Computed values

- hexagonal arsenic trisulfide (P6_3): rev-vdW-DF2 total magnetic moment per atom 0.00 μB/atom
- monoclinic scandium(III) sulfide (C2/m), temperature: 300: DFT (r2SCAN) highest principal lattice thermal conductivity (LTC) at 300 K from an r2SCAN phonon BTE calculation 7.36 W/m·K, κL (avg., isotopically pure, 300 K, r2SCAN-BTE) 4.65 W/m·K, 4ph scattering rate Γ_4ph normalised by the total rate for heat-carrying modes at 300 K (BTE with r2SCAN force constants) 5.1 %, phonon mean free path at which the normalized cumulative κL reaches 0.5 (BTE with r2SCAN, T = 300 K) 33.4 nm, r2SCAN-BTE κl ∥ a at 300 K 2.83 W/m·K, phonon thermal conductivity along b at 300 K from r²SCAN Boltzmann transport calculations 7.36 W/m·K
- monoclinic CuGaTeS (Cc): DD-r2SCANH with spin-orbit coupling computed band-gap energy 1.52 eV
- GeSi8As7 (P2/m): DFT (r2SCAN) E_f -0.08 eV atom⁻¹
- trigonal MgAl8O12(NO3)2 (P-3): r2SCAN+rVV10 shear modulus of elasticity 44 GPa, Young's modulus 112 GPa
- triclinic NbTe3I (P-1): r2SCAN+rVV10 E_f -0.39 eV atom⁻¹
- hexagonal MgHfO2 (P6_3/mmc): DFT (PBEsol) average volume per atom 10.5 Å³ per atom
- wurtzite gallium arsenide(10-13) slab: r2SCAN+rVV10 surface energy per unit area 0.93 J m-2 [observed: GaAs (F-43m): surface energy 0.73 J/m² (single crystal, (110) face, indentation bend fracture)]
- Rb2PrSbSe4 (P21/m): hybrid DFT (HSE06) (remark: 4f levels left out) computed smallest direct gap 1.83 eV
- monoclinic ZnInGaGeAs4(010) slab (Pc): DFT (r2SCAN) ionization potential (IP) 5.12 eV
- A-lanthanum oxide: DFT (PBEsol) RMS radius of the self-trapped hole 2.0 Å, hole self-trapping energy from the ab initio polaron equations 0.39 eV
- Y3GaN (Pm-3m): r2SCAN with the coupling to phonons Sommerfeld coefficient γ (r2SCAN, SOC-corrected where applicable) 5.40 mJ/(mol K²)
- AgCu2Sc3Se6 (P31m), temperature: 300: DFT (r2SCAN) highest principal lattice thermal conductivity (LTC) at 300 K from an r2SCAN phonon BTE calculation 0.95 W/m·K, κL (avg., isotopically pure, 300 K, r2SCAN-BTE) 0.87 W/m·K, 4ph scattering rate Γ_4ph normalised by the total rate for heat-carrying modes at 300 K (BTE with r2SCAN force constants) 14.0 %, phonon mean free path at which the normalized cumulative κL reaches 0.5 (BTE with r2SCAN, T = 300 K) 22.2 nm, r2SCAN-BTE κl ∥ a at 300 K 0.95 W/m·K, phonon thermal conductivity along b at 300 K from r²SCAN Boltzmann transport calculations 0.95 W/m·K
- monoclinic CaDyTiNbO4N2 (P2_1), gap: HSE06, wavelength: 193, period: 100, width: 30, height: 150: Meep, on r2SCAN with the gap of HSE06 wire grid polarizer contrast ratio at 193 nm 44.7 dB, wire grid polarizer transmission (193 nm) 28 %
- tetragonal magnesium silicide (P4_2/mnm): DFT (r2SCAN) computed band-gap energy 0.00 eV [observed: Mg2Si (cubic, Fm-3m): band gap 0.77 eV]
- tetragonal La2GeS (I4_1/amd): DFT (r2SCAN) total magnetic moment per atom 0.00 μB/atom